Relaxed structures from a DFT study of these cases:
- a 2-atom Sn cluster on 4H-SiC(0001), with one H on each top Si atom
- a single Sn adatom on 4H-SiC(0001), with one H on each top Si atom
- a 3-atom Sn cluster on 4H-SiC(0001), with one H on each top Si atom
- a 4-atom Sn cluster on 4H-SiC(0001), with one H on each top Si atom
- a 5-atom Sn cluster on 4H-SiC(0001), with one H on each top Si atom
- a 6-atom Sn cluster on 4H-SiC(0001), with one H on each top Si atom

They can include metastable forms and reference structures, such as a clean host or a free molecule. Learned potentials proposed many of the starting structures, and made any amorphous part.

A slab (C48H24Si48Sn3), relaxed in r2SCAN+rVV10 with the first 36 atoms held:
123
Lattice="10.6518 0 0 -5.3259 9.2248 0 0 0 29.3" pbc="T T F"
H 0 0 2
H 5.326 0 2
H 2.663 1.537 2
H 7.989 1.537 2
H 0 3.075 2
H 5.326 3.075 2
H -2.663 4.612 2
H 2.663 4.612 2
H 0 6.15 2
H 5.326 6.15 2
H -2.663 7.687 2
H 2.663 7.687 2
C 0 0 3.098
C 5.326 0 3.098
C 2.663 1.537 3.098
C 7.989 1.537 3.098
C 0 3.075 3.098
C 5.326 3.075 3.098
C -2.663 4.612 3.098
C 2.663 4.612 3.098
C 0 6.15 3.098
C 5.326 6.15 3.098
C -2.663 7.687 3.098
C 2.663 7.687 3.098
Si 3.551 0 3.729
Si 8.876 0 3.729
Si 0.888 1.537 3.729
Si 6.214 1.537 3.729
Si -1.775 3.075 3.729
Si 3.551 3.075 3.729
Si 0.888 4.612 3.729
Si 6.214 4.612 3.729
Si -1.775 6.15 3.729
Si 3.551 6.15 3.729
Si -4.438 7.687 3.729
Si 0.888 7.687 3.729
C 3.551 -0.001 5.616
C 8.876 -0.001 5.616
C 0.888 1.537 5.616
C 6.214 1.537 5.616
C -1.775 3.074 5.616
C 3.551 3.074 5.616
C 0.888 4.612 5.616
C 6.214 4.612 5.617
C -1.775 6.149 5.616
C 3.551 6.149 5.616
C -4.438 7.686 5.616
C 0.888 7.686 5.616
Si 2.663 1.536 6.244
Si 7.988 1.536 6.245
Si 0 3.074 6.245
Si 5.326 3.074 6.245
Si 2.663 4.611 6.245
Si 7.989 4.611 6.245
Si 0 6.148 6.245
Si 5.325 6.148 6.245
Si -2.663 7.685 6.244
Si 2.662 7.686 6.245
Si 0 9.223 6.245
Si 5.325 9.223 6.244
C 2.662 1.536 8.126
C 7.988 1.535 8.128
C -0.001 3.073 8.127
C 5.325 3.073 8.128
C 2.663 4.611 8.128
C 7.988 4.61 8.128
C 0 6.147 8.128
C 5.325 6.147 8.127
C -2.663 7.685 8.126
C 2.662 7.685 8.128
C -0.001 9.223 8.127
C 5.325 9.223 8.126
Si 4.438 1.535 8.762
Si 9.763 1.535 8.762
Si 1.774 3.073 8.761
Si 7.1 3.072 8.764
Si -0.889 4.61 8.764
Si 4.438 4.61 8.764
Si 1.775 6.147 8.764
Si 7.1 6.147 8.762
Si -0.888 7.684 8.762
Si 4.437 7.684 8.762
Si -3.551 9.221 8.759
Si 1.774 9.222 8.764
C -3.551 9.222 10.649
C 4.438 1.535 10.654
C 9.763 1.536 10.653
C 1.774 3.073 10.653
C 7.101 3.073 10.657
C -0.888 4.61 10.656
C 4.438 4.611 10.657
C 1.775 6.148 10.657
C 7.101 6.147 10.653
C -0.888 7.685 10.652
C 4.438 7.685 10.654
C 1.774 9.223 10.656
Si 2.662 1.535 11.262
Si 7.989 1.535 11.273
Si 0 3.072 11.271
Si 5.325 3.073 11.273
Si 2.663 4.61 11.272
Si 7.988 4.612 11.272
Si -0.001 6.149 11.272
Si 5.327 6.15 11.272
Si -2.663 7.685 11.269
Si 2.663 7.686 11.273
Si -5.325 9.224 11.262
Si -0.002 9.222 11.272
H 0 0.002 12.756
H 2.659 1.536 12.756
H 7.994 1.534 12.763
H 0.004 3.066 12.762
H 5.322 3.07 12.763
H -2.664 4.615 12.762
H 2.661 4.605 12.762
H -0.004 6.151 12.762
H 5.328 6.154 12.763
H -2.663 7.685 12.758
H 2.668 7.688 12.763
H -0.006 9.223 12.763
Sn 2.659 1.34 15.717
Sn -5.215 9.081 15.726
Sn -2.786 7.854 16.298

A slab (C48H24Si48Sn3), relaxed in r2SCAN+rVV10 with the first 36 atoms held:
123
Lattice="10.6518 0 0 -5.3259 9.2248 0 0 0 29.3" pbc="T T F"
H 0 0 2
H 5.326 0 2
H 2.663 1.537 2
H 7.989 1.537 2
H 0 3.075 2
H 5.326 3.075 2
H -2.663 4.612 2
H 2.663 4.612 2
H 0 6.15 2
H 5.326 6.15 2
H -2.663 7.687 2
H 2.663 7.687 2
C 0 0 3.098
C 5.326 0 3.098
C 2.663 1.537 3.098
C 7.989 1.537 3.098
C 0 3.075 3.098
C 5.326 3.075 3.098
C -2.663 4.612 3.098
C 2.663 4.612 3.098
C 0 6.15 3.098
C 5.326 6.15 3.098
C -2.663 7.687 3.098
C 2.663 7.687 3.098
Si 3.551 0 3.729
Si 8.876 0 3.729
Si 0.888 1.537 3.729
Si 6.214 1.537 3.729
Si -1.775 3.075 3.729
Si 3.551 3.075 3.729
Si 0.888 4.612 3.729
Si 6.214 4.612 3.729
Si -1.775 6.15 3.729
Si 3.551 6.15 3.729
Si -4.438 7.687 3.729
Si 0.888 7.687 3.729
C 3.551 0 5.616
C 8.876 0 5.616
C 0.888 1.537 5.616
C 6.214 1.537 5.616
C -1.775 3.075 5.616
C 3.551 3.074 5.616
C 0.888 4.612 5.616
C 6.214 4.611 5.616
C -1.775 6.149 5.616
C 3.551 6.149 5.616
C -4.438 7.687 5.616
C 0.887 7.687 5.616
Si 0 -0.001 6.244
Si 2.663 1.536 6.245
Si 7.988 1.536 6.245
Si 0 3.074 6.245
Si 5.326 3.073 6.245
Si -2.663 4.611 6.245
Si 2.663 4.611 6.244
Si -0.001 6.149 6.245
Si 5.326 6.148 6.244
Si -2.663 7.686 6.245
Si 2.662 7.686 6.244
Si -0.001 9.224 6.245
C 2.663 1.536 8.128
C 7.988 1.536 8.127
C 0 3.074 8.128
C 5.325 3.073 8.128
C 2.662 4.61 8.127
C 7.988 4.611 8.128
C -0.001 6.148 8.128
C 5.326 6.148 8.127
C -2.663 7.686 8.127
C 2.662 7.686 8.126
C -5.326 9.224 8.126
C -0.001 9.223 8.128
Si 4.437 1.535 8.764
Si 9.763 1.536 8.762
Si 1.774 3.073 8.764
Si 7.1 3.073 8.764
Si -0.889 4.61 8.764
Si 4.437 4.61 8.762
Si 1.774 6.147 8.761
Si 7.101 6.148 8.763
Si -0.889 7.685 8.764
Si 4.438 7.685 8.759
Si -3.551 9.223 8.762
Si 1.774 9.223 8.762
C 4.438 7.687 10.649
C 1.775 -0.001 10.652
C 4.438 1.536 10.657
C 9.764 1.536 10.653
C 1.775 3.074 10.656
C 7.101 3.073 10.656
C -0.888 4.611 10.657
C 4.437 4.611 10.654
C -3.551 6.149 10.654
C 1.774 6.147 10.652
C -0.889 7.686 10.656
C 1.775 9.224 10.653
Si 0 0 11.27
Si 2.662 1.536 11.272
Si 7.99 1.536 11.272
Si -0.001 3.073 11.273
Si 5.326 3.074 11.273
Si 2.663 4.612 11.271
Si 7.988 4.612 11.273
Si 0 6.15 11.272
Si 5.325 6.15 11.264
Si -2.665 7.688 11.272
Si 2.663 7.686 11.26
Si 0 9.224 11.273
H 0 -0.001 12.758
H 2.66 1.534 12.763
H 7.991 1.53 12.763
H -0.002 3.07 12.763
H 5.325 3.078 12.763
H 2.665 4.619 12.762
H 7.986 4.614 12.763
H 0.005 6.151 12.762
H 5.321 6.151 12.758
H -2.669 7.688 12.763
H 2.663 7.681 12.754
H 0.005 9.222 12.763
Sn 2.602 8.099 15.652
Sn 5.1 6.541 15.768
Sn 10.35 0.022 16.391

A slab (C48H24Si48Sn3), relaxed in r2SCAN+rVV10 with the first 36 atoms held:
123
Lattice="10.6518 0 0 -5.3259 9.2248 0 0 0 29.3" pbc="T T F"
H 0 0 2
H 5.326 0 2
H 2.663 1.537 2
H 7.989 1.537 2
H 0 3.075 2
H 5.326 3.075 2
H -2.663 4.612 2
H 2.663 4.612 2
H 0 6.15 2
H 5.326 6.15 2
H -2.663 7.687 2
H 2.663 7.687 2
C 0 0 3.098
C 5.326 0 3.098
C 2.663 1.537 3.098
C 7.989 1.537 3.098
C 0 3.075 3.098
C 5.326 3.075 3.098
C -2.663 4.612 3.098
C 2.663 4.612 3.098
C 0 6.15 3.098
C 5.326 6.15 3.098
C -2.663 7.687 3.098
C 2.663 7.687 3.098
Si 3.551 0 3.729
Si 8.876 0 3.729
Si 0.888 1.537 3.729
Si 6.214 1.537 3.729
Si -1.775 3.075 3.729
Si 3.551 3.075 3.729
Si 0.888 4.612 3.729
Si 6.214 4.612 3.729
Si -1.775 6.15 3.729
Si 3.551 6.15 3.729
Si -4.438 7.687 3.729
Si 0.888 7.687 3.729
C 3.55 -0.001 5.616
C 0.888 1.537 5.616
C 6.213 1.536 5.616
C -1.776 3.074 5.616
C 3.551 3.075 5.616
C 0.888 4.612 5.616
C 6.214 4.612 5.616
C -1.775 6.149 5.616
C 3.551 6.149 5.617
C -4.438 7.687 5.616
C 0.888 7.686 5.616
C 3.55 9.224 5.616
Si 2.663 1.537 6.244
Si 7.988 1.536 6.245
Si -0.001 3.074 6.245
Si 5.326 3.074 6.245
Si 2.663 4.612 6.245
Si 7.988 4.611 6.245
Si 0 6.148 6.245
Si 5.326 6.149 6.246
Si -2.663 7.686 6.245
Si 2.662 7.686 6.245
Si 0 9.223 6.245
Si 5.325 9.223 6.245
C 2.663 1.536 8.127
C 7.987 1.535 8.128
C 0 3.073 8.127
C 5.325 3.073 8.128
C 2.663 4.611 8.128
C 7.988 4.61 8.128
C -0.001 6.148 8.128
C 5.325 6.148 8.129
C -2.664 7.685 8.128
C 2.662 7.685 8.128
C -0.001 9.222 8.128
C 5.325 9.222 8.127
Si 4.438 1.535 8.762
Si 9.763 1.535 8.762
Si 1.774 3.073 8.762
Si 7.1 3.072 8.764
Si -0.889 4.61 8.763
Si 4.438 4.61 8.764
Si 1.774 6.147 8.764
Si 7.1 6.147 8.764
Si -0.889 7.684 8.764
Si 4.437 7.685 8.764
Si -3.552 9.222 8.761
Si 1.774 9.222 8.765
C 4.438 1.535 10.652
C 9.763 1.536 10.652
C 1.775 3.073 10.653
C 7.101 3.073 10.656
C -0.888 4.611 10.653
C 4.437 4.611 10.656
C 1.775 6.148 10.656
C 7.1 6.148 10.657
C -0.889 7.685 10.657
C 4.437 7.685 10.656
C -3.551 9.222 10.651
C 1.774 9.223 10.657
Si 0 0 11.266
Si 5.325 -0.001 11.272
Si 2.663 1.535 11.262
Si 7.99 1.536 11.273
Si -0.001 3.074 11.271
Si 5.325 3.073 11.272
Si -2.662 4.611 11.272
Si 2.662 4.61 11.272
Si -0.001 6.147 11.272
Si 5.325 6.149 11.274
Si -2.664 7.687 11.272
Si 2.662 7.686 11.274
H 0.003 0.003 12.759
H 5.321 0.003 12.763
H 2.663 1.527 12.755
H 7.995 1.536 12.763
H -0.002 3.072 12.759
H 5.321 3.07 12.763
H -2.66 4.611 12.762
H 2.661 4.606 12.764
H -0.001 6.145 12.763
H 5.324 6.149 12.764
H -2.668 7.694 12.763
H 2.664 7.686 12.764
Sn 2.905 2.551 15.615
Sn 0.725 0.599 15.757
Sn 0.358 3.252 16.5

A slab (C48H24Si48Sn3), relaxed in r2SCAN+rVV10 with the first 36 atoms held:
123
Lattice="10.6518 0 0 -5.3259 9.2248 0 0 0 29.3" pbc="T T F"
H 0 0 2
H 5.326 0 2
H 2.663 1.537 2
H 7.989 1.537 2
H 0 3.075 2
H 5.326 3.075 2
H -2.663 4.612 2
H 2.663 4.612 2
H 0 6.15 2
H 5.326 6.15 2
H -2.663 7.687 2
H 2.663 7.687 2
C 0 0 3.098
C 5.326 0 3.098
C 2.663 1.537 3.098
C 7.989 1.537 3.098
C 0 3.075 3.098
C 5.326 3.075 3.098
C -2.663 4.612 3.098
C 2.663 4.612 3.098
C 0 6.15 3.098
C 5.326 6.15 3.098
C -2.663 7.687 3.098
C 2.663 7.687 3.098
Si 3.551 0 3.729
Si 8.876 0 3.729
Si 0.888 1.537 3.729
Si 6.214 1.537 3.729
Si -1.775 3.075 3.729
Si 3.551 3.075 3.729
Si 0.888 4.612 3.729
Si 6.214 4.612 3.729
Si -1.775 6.15 3.729
Si 3.551 6.15 3.729
Si -4.438 7.687 3.729
Si 0.888 7.687 3.729
C 3.551 0 5.617
C 8.877 -0.001 5.617
C 0.888 1.537 5.617
C 6.214 1.537 5.617
C -1.775 3.074 5.617
C 3.55 3.075 5.617
C 0.887 4.612 5.617
C 6.213 4.612 5.617
C -1.775 6.149 5.617
C 3.551 6.149 5.617
C -4.438 7.686 5.617
C 0.888 7.687 5.617
Si 2.663 1.536 6.245
Si 7.989 1.536 6.245
Si -0.001 3.073 6.245
Si 5.325 3.074 6.245
Si 2.662 4.611 6.245
Si 7.988 4.611 6.245
Si -0.001 6.149 6.245
Si 5.325 6.148 6.245
Si -2.663 7.686 6.245
Si 2.663 7.686 6.245
Si -5.326 9.223 6.245
Si 0 9.223 6.245
C 2.662 1.535 8.13
C 7.988 1.536 8.129
C -0.001 3.073 8.129
C 5.325 3.073 8.129
C 2.662 4.61 8.129
C 7.988 4.61 8.129
C -0.002 6.147 8.129
C 5.325 6.147 8.129
C -2.663 7.685 8.13
C 2.662 7.685 8.129
C 0 9.223 8.129
C 5.326 9.222 8.13
Si 4.437 1.535 8.764
Si 9.763 1.534 8.763
Si 1.773 3.072 8.764
Si 7.099 3.073 8.763
Si -0.889 4.609 8.765
Si 4.436 4.61 8.764
Si 1.773 6.147 8.762
Si 7.1 6.147 8.764
Si -0.887 7.685 8.764
Si 4.437 7.684 8.762
Si -3.551 9.222 8.764
Si 1.774 9.222 8.764
C 4.439 1.536 10.655
C 9.763 1.536 10.656
C 1.774 3.074 10.655
C 7.099 3.075 10.653
C -0.889 4.61 10.658
C 4.437 4.611 10.658
C 1.773 6.146 10.653
C 7.101 6.146 10.655
C -0.887 7.685 10.655
C 4.437 7.684 10.656
C -3.551 9.222 10.66
C 1.774 9.223 10.657
Si 2.664 1.539 11.272
Si 7.987 1.539 11.27
Si 0 3.073 11.275
Si 5.326 3.073 11.274
Si 2.662 4.612 11.273
Si 7.988 4.61 11.275
Si 0 6.149 11.273
Si 5.327 6.148 11.274
Si -2.661 7.682 11.272
Si 2.661 7.683 11.269
Si -0.001 9.223 11.275
Si 5.324 9.223 11.265
H 2.667 1.544 12.763
H 7.988 1.547 12.762
H 0.001 3.067 12.767
H 5.328 3.071 12.765
H 2.66 4.613 12.764
H 7.986 4.608 12.766
H 0.003 6.15 12.764
H 5.327 6.154 12.767
H -2.659 7.677 12.763
H 2.662 7.675 12.761
H -0.003 9.223 12.766
H 5.316 9.223 12.772
Sn 1.335 0 15.38
Sn 8.92 0.007 15.422
Sn 10.486 0.028 17.672

A slab (C48H24Si48Sn3), relaxed in r2SCAN+rVV10 with the first 36 atoms held:
123
Lattice="10.6518 0 0 -5.3259 9.2248 0 0 0 29.3" pbc="T T F"
H 0 0 2
H 5.326 0 2
H 2.663 1.537 2
H 7.989 1.537 2
H 0 3.075 2
H 5.326 3.075 2
H -2.663 4.612 2
H 2.663 4.612 2
H 0 6.15 2
H 5.326 6.15 2
H -2.663 7.687 2
H 2.663 7.687 2
C 0 0 3.098
C 5.326 0 3.098
C 2.663 1.537 3.098
C 7.989 1.537 3.098
C 0 3.075 3.098
C 5.326 3.075 3.098
C -2.663 4.612 3.098
C 2.663 4.612 3.098
C 0 6.15 3.098
C 5.326 6.15 3.098
C -2.663 7.687 3.098
C 2.663 7.687 3.098
Si 3.551 0 3.729
Si 8.876 0 3.729
Si 0.888 1.537 3.729
Si 6.214 1.537 3.729
Si -1.775 3.075 3.729
Si 3.551 3.075 3.729
Si 0.888 4.612 3.729
Si 6.214 4.612 3.729
Si -1.775 6.15 3.729
Si 3.551 6.15 3.729
Si -4.438 7.687 3.729
Si 0.888 7.687 3.729
C 3.551 -0.001 5.616
C 0.888 1.537 5.616
C 6.214 1.537 5.616
C -1.775 3.075 5.616
C 3.551 3.075 5.616
C 0.887 4.612 5.616
C 6.213 4.612 5.616
C -1.776 6.149 5.616
C 3.55 6.149 5.616
C -4.439 7.686 5.616
C 0.887 7.686 5.617
C 3.55 9.224 5.616
Si 2.663 1.536 6.244
Si 7.989 1.536 6.244
Si 0 3.074 6.245
Si 5.326 3.073 6.245
Si 2.662 4.611 6.245
Si 7.988 4.611 6.245
Si -0.001 6.149 6.245
Si 5.325 6.149 6.244
Si -2.664 7.686 6.244
Si 2.662 7.686 6.245
Si 0 9.224 6.245
Si 5.325 9.224 6.244
C 2.663 1.536 8.127
C 7.988 1.536 8.126
C -0.001 3.074 8.127
C 5.326 3.073 8.127
C 2.661 4.611 8.127
C 7.988 4.611 8.127
C -0.002 6.148 8.128
C 5.324 6.147 8.127
C -2.664 7.685 8.126
C 2.662 7.684 8.127
C 0 9.223 8.128
C 5.325 9.223 8.127
Si 4.438 1.535 8.762
Si 9.763 1.536 8.761
Si 1.774 3.072 8.763
Si 7.1 3.072 8.763
Si -0.889 4.61 8.764
Si 4.436 4.609 8.761
Si 1.773 6.147 8.764
Si 7.099 6.147 8.76
Si -0.889 7.686 8.763
Si 4.436 7.685 8.762
Si -3.552 9.223 8.76
Si 1.775 9.223 8.762
C 4.438 1.536 10.653
C 9.763 1.538 10.652
C 1.774 3.074 10.655
C 7.1 3.074 10.655
C -0.889 4.612 10.655
C 4.437 4.61 10.651
C 1.774 6.149 10.655
C 7.1 6.147 10.65
C -0.889 7.686 10.656
C 4.437 7.685 10.654
C -3.551 9.224 10.651
C 1.776 9.223 10.652
Si -0.001 0.001 11.264
Si 5.327 0 11.27
Si 2.663 1.536 11.27
Si 7.988 1.536 11.27
Si -0.001 3.074 11.271
Si 5.325 3.074 11.271
Si 2.663 4.612 11.272
Si 7.988 4.612 11.272
Si -0.001 6.149 11.274
Si 5.325 6.146 11.266
Si -2.667 7.685 11.262
Si 2.663 7.687 11.273
H 0.005 0.005 12.756
H 5.33 0.003 12.759
H 2.661 1.528 12.761
H 7.989 1.534 12.759
H -0.002 3.071 12.76
H 5.322 3.075 12.76
H -2.667 4.619 12.762
H 2.666 4.612 12.761
H 5.33 6.142 12.757
H -0.003 6.151 12.764
H -2.679 7.684 12.76
H 2.665 7.689 12.762
Sn 5.907 7.767 15.482
Sn -1.786 8.399 15.489
Sn -3.362 8.518 17.747

A slab (C48H24Si48Sn3, net moment 2 μB), relaxed in r2SCAN+rVV10 with the first 36 atoms held:
123
Lattice="10.6518 0 0 -5.3259 9.2248 0 0 0 29.3" pbc="T T F"
H 0 0 2
H 5.326 0 2
H 2.663 1.537 2
H 7.989 1.537 2
H 0 3.075 2
H 5.326 3.075 2
H -2.663 4.612 2
H 2.663 4.612 2
H 0 6.15 2
H 5.326 6.15 2
H -2.663 7.687 2
H 2.663 7.687 2
C 0 0 3.098
C 5.326 0 3.098
C 2.663 1.537 3.098
C 7.989 1.537 3.098
C 0 3.075 3.098
C 5.326 3.075 3.098
C -2.663 4.612 3.098
C 2.663 4.612 3.098
C 0 6.15 3.098
C 5.326 6.15 3.098
C -2.663 7.687 3.098
C 2.663 7.687 3.098
Si 3.551 0 3.729
Si 8.876 0 3.729
Si 0.888 1.537 3.729
Si 6.214 1.537 3.729
Si -1.775 3.075 3.729
Si 3.551 3.075 3.729
Si 0.888 4.612 3.729
Si 6.214 4.612 3.729
Si -1.775 6.15 3.729
Si 3.551 6.15 3.729
Si -4.438 7.687 3.729
Si 0.888 7.687 3.729
C 3.551 0 5.617
C 8.876 0 5.617
C 0.888 1.537 5.616
C 6.214 1.537 5.617
C -1.776 3.075 5.617
C 3.551 3.075 5.617
C 0.888 4.612 5.617
C 6.214 4.613 5.617
C 3.551 6.15 5.617
C -1.775 6.15 5.617
C -4.438 7.688 5.617
C 0.888 7.687 5.617
Si 0 0 6.245
Si 5.327 0 6.245
Si 2.663 1.537 6.245
Si 7.989 1.537 6.245
Si 0 3.075 6.244
Si 5.327 3.075 6.245
Si -2.663 4.613 6.245
Si 2.663 4.612 6.244
Si 0 6.149 6.245
Si 5.326 6.15 6.245
Si -2.663 7.687 6.245
Si 2.663 7.687 6.245
C 0 -0.001 8.128
C 5.327 0 8.129
C 2.664 1.537 8.128
C 7.989 1.537 8.129
C 0 3.075 8.127
C 5.327 3.075 8.128
C -2.663 4.613 8.129
C 2.663 4.612 8.127
C 0 6.15 8.128
C 5.326 6.15 8.129
C -2.662 7.688 8.129
C 2.663 7.687 8.129
Si 1.775 0 8.761
Si 7.102 0 8.764
Si -0.888 1.537 8.761
Si 4.439 1.537 8.762
Si 1.775 3.074 8.76
Si 7.102 3.075 8.763
Si -0.888 4.612 8.761
Si 4.439 4.612 8.761
Si 1.775 6.149 8.761
Si -3.55 6.15 8.763
Si -0.887 7.687 8.763
Si 4.438 7.687 8.763
C 7.101 -0.001 10.656
C 4.439 1.537 10.653
C 9.764 1.536 10.651
C 1.776 3.075 10.652
C 7.101 3.074 10.656
C -0.888 4.613 10.652
C 4.439 4.611 10.652
C -3.551 6.15 10.656
C 1.775 6.149 10.652
C -0.887 7.687 10.656
C 4.438 7.686 10.656
C -3.551 9.224 10.653
Si 0 0 11.27
Si 5.326 0.001 11.273
Si 2.663 1.537 11.267
Si 7.99 1.537 11.272
Si -0.001 3.075 11.265
Si 5.325 3.075 11.271
Si -2.662 4.612 11.272
Si 2.664 4.613 11.268
Si 0.001 6.149 11.27
Si 5.326 6.148 11.272
Si -2.663 7.688 11.272
Si 2.663 7.686 11.272
H 0.003 0.006 12.761
H 5.324 0.003 12.763
H 2.664 1.534 12.758
H 7.995 1.538 12.762
H -0.006 3.075 12.755
H 5.319 3.075 12.762
H -2.658 4.612 12.762
H 2.666 4.616 12.758
H 0.004 6.143 12.761
H 5.323 6.145 12.762
H -2.664 7.69 12.762
H 2.661 7.682 12.763
Sn 3.236 2.932 15.833
Sn 0.576 1.955 15.883
Sn 1.061 4.741 15.975

A slab (C48H24Si48Sn3, net moment 2 μB), relaxed in r2SCAN+rVV10 with the first 36 atoms held:
123
Lattice="10.6518 0 0 -5.3259 9.2248 0 0 0 29.3" pbc="T T F"
H 0 0 2
H 5.326 0 2
H 2.663 1.537 2
H 7.989 1.537 2
H 0 3.075 2
H 5.326 3.075 2
H -2.663 4.612 2
H 2.663 4.612 2
H 0 6.15 2
H 5.326 6.15 2
H -2.663 7.687 2
H 2.663 7.687 2
C 0 0 3.098
C 5.326 0 3.098
C 2.663 1.537 3.098
C 7.989 1.537 3.098
C 0 3.075 3.098
C 5.326 3.075 3.098
C -2.663 4.612 3.098
C 2.663 4.612 3.098
C 0 6.15 3.098
C 5.326 6.15 3.098
C -2.663 7.687 3.098
C 2.663 7.687 3.098
Si 3.551 0 3.729
Si 8.876 0 3.729
Si 0.888 1.537 3.729
Si 6.214 1.537 3.729
Si -1.775 3.075 3.729
Si 3.551 3.075 3.729
Si 0.888 4.612 3.729
Si 6.214 4.612 3.729
Si -1.775 6.15 3.729
Si 3.551 6.15 3.729
Si -4.438 7.687 3.729
Si 0.888 7.687 3.729
C 3.551 0 5.617
C 8.877 0 5.617
C 0.888 1.538 5.617
C 6.214 1.537 5.617
C -1.775 3.075 5.617
C 3.551 3.075 5.617
C 0.887 4.612 5.617
C 6.214 4.612 5.617
C -1.775 6.15 5.617
C 3.551 6.149 5.617
C -4.438 7.687 5.617
C 0.888 7.687 5.617
Si 0.001 0 6.245
Si 5.326 0 6.246
Si 2.663 1.538 6.246
Si 7.989 1.537 6.245
Si 0 3.075 6.246
Si 5.326 3.075 6.246
Si -2.662 4.612 6.246
Si 2.663 4.612 6.245
Si 0 6.15 6.246
Si 5.327 6.149 6.245
Si -2.662 7.687 6.245
Si 2.663 7.687 6.245
C 0 0 8.128
C 5.325 0 8.129
C 2.664 1.538 8.13
C 7.989 1.537 8.128
C 0 3.075 8.13
C 5.327 3.075 8.13
C -2.663 4.612 8.13
C 2.663 4.612 8.128
C 0 6.15 8.129
C 5.327 6.149 8.128
C -2.663 7.687 8.129
C 2.663 7.688 8.128
Si 1.776 0 8.764
Si 7.101 0 8.763
Si -0.887 1.538 8.764
Si 4.439 1.538 8.766
Si 1.776 3.075 8.765
Si 7.102 3.075 8.766
Si -0.887 4.612 8.766
Si 4.438 4.612 8.764
Si -3.55 6.15 8.764
Si 1.775 6.149 8.762
Si -0.888 7.687 8.765
Si 4.439 7.687 8.76
C 1.776 0.001 10.655
C 7.102 0 10.655
C -0.887 1.538 10.655
C 4.439 1.538 10.659
C 1.776 3.076 10.659
C 7.103 3.075 10.659
C -0.887 4.613 10.659
C 4.439 4.612 10.655
C 1.775 6.15 10.653
C -3.55 6.151 10.656
C -0.888 7.689 10.658
C 4.44 7.689 10.651
Si 0.001 0.001 11.273
Si 5.327 0 11.275
Si 2.663 1.537 11.275
Si 7.991 1.536 11.274
Si 0 3.075 11.275
Si 5.327 3.076 11.275
Si -2.663 4.613 11.275
Si 2.664 4.614 11.272
Si 0.001 6.151 11.274
Si 5.326 6.151 11.267
Si -2.664 7.689 11.275
Si 2.664 7.687 11.263
H 0.001 0.001 12.762
H 2.661 1.536 12.766
H 7.993 1.531 12.766
H -0.001 3.071 12.765
H 5.326 3.08 12.766
H -2.665 4.616 12.766
H 2.666 4.621 12.764
H 0.007 6.153 12.765
H 5.322 6.152 12.761
H -2.668 7.689 12.766
H 2.663 7.683 12.757
H 0.006 9.224 12.766
Sn 2.609 7.918 15.694
Sn 5.02 6.409 15.799
Sn 5.051 9.175 16.363

A slab (C48H24Si48Sn3, net moment 2 μB), relaxed in r2SCAN+rVV10 with the first 36 atoms held:
123
Lattice="10.6518 0 0 -5.3259 9.2248 0 0 0 29.3" pbc="T T F"
H 0 0 2
H 5.326 0 2
H 2.663 1.537 2
H 7.989 1.537 2
H 0 3.075 2
H 5.326 3.075 2
H -2.663 4.612 2
H 2.663 4.612 2
H 0 6.15 2
H 5.326 6.15 2
H -2.663 7.687 2
H 2.663 7.687 2
C 0 0 3.098
C 5.326 0 3.098
C 2.663 1.537 3.098
C 7.989 1.537 3.098
C 0 3.075 3.098
C 5.326 3.075 3.098
C -2.663 4.612 3.098
C 2.663 4.612 3.098
C 0 6.15 3.098
C 5.326 6.15 3.098
C -2.663 7.687 3.098
C 2.663 7.687 3.098
Si 3.551 0 3.729
Si 8.876 0 3.729
Si 0.888 1.537 3.729
Si 6.214 1.537 3.729
Si -1.775 3.075 3.729
Si 3.551 3.075 3.729
Si 0.888 4.612 3.729
Si 6.214 4.612 3.729
Si -1.775 6.15 3.729
Si 3.551 6.15 3.729
Si -4.438 7.687 3.729
Si 0.888 7.687 3.729
C 3.551 0 5.617
C 8.877 0 5.617
C 0.888 1.537 5.617
C 6.214 1.538 5.617
C -1.775 3.075 5.617
C 3.551 3.075 5.617
C 0.888 4.612 5.617
C 6.213 4.613 5.617
C -1.775 6.15 5.617
C 3.551 6.15 5.617
C -4.438 7.688 5.617
C 0.888 7.687 5.617
Si 0 0 6.245
Si 5.327 0 6.245
Si 2.663 1.537 6.245
Si 7.989 1.537 6.245
Si 0 3.074 6.245
Si 5.326 3.075 6.245
Si -2.663 4.612 6.244
Si 2.663 4.612 6.245
Si 0 6.149 6.245
Si 5.326 6.15 6.245
Si -2.662 7.687 6.245
Si 2.663 7.687 6.245
C 0.001 0 8.128
C 5.326 0 8.129
C 2.663 1.537 8.128
C 7.989 1.538 8.128
C 0 3.074 8.129
C 5.325 3.075 8.128
C -2.662 4.612 8.127
C 2.663 4.612 8.129
C 0 6.149 8.128
C 5.326 6.15 8.128
C -2.662 7.687 8.128
C 2.663 7.687 8.129
Si 1.776 0 8.762
Si 7.101 0 8.763
Si -0.887 1.537 8.763
Si 4.439 1.537 8.762
Si 1.776 3.074 8.763
Si 7.101 3.075 8.76
Si -0.887 4.612 8.762
Si 4.438 4.613 8.761
Si -3.55 6.15 8.76
Si 1.775 6.15 8.762
Si -0.887 7.687 8.763
Si 4.438 7.688 8.761
C 1.775 -0.001 10.654
C 7.101 0 10.655
C -0.888 1.537 10.655
C 4.438 1.537 10.654
C 1.776 3.074 10.655
C 7.101 3.074 10.651
C -0.887 4.611 10.654
C 4.438 4.612 10.654
C -3.55 6.149 10.652
C 1.775 6.149 10.655
C -0.887 7.687 10.655
C 4.438 7.688 10.653
Si 0 -0.001 11.271
Si 5.326 0 11.272
Si 2.663 1.537 11.273
Si 7.989 1.538 11.272
Si 0.001 3.074 11.272
Si 5.327 3.074 11.267
Si -2.663 4.611 11.265
Si 2.662 4.612 11.271
Si 0 6.149 11.272
Si 5.326 6.15 11.264
Si -2.663 7.687 11.27
Si 2.663 7.687 11.271
H 5.324 0 12.762
H 2.664 1.538 12.762
H 7.986 1.542 12.761
H 0 3.076 12.762
H 5.331 3.076 12.759
H 2.664 4.612 12.761
H 7.986 4.607 12.758
H -0.002 6.148 12.762
H 5.328 6.152 12.757
H -2.665 7.686 12.761
H 2.666 7.684 12.761
H 5.327 9.22 12.761
Sn 4.808 4.616 15.588
Sn -3.256 5.829 15.612
Sn 6.35 4.641 17.952
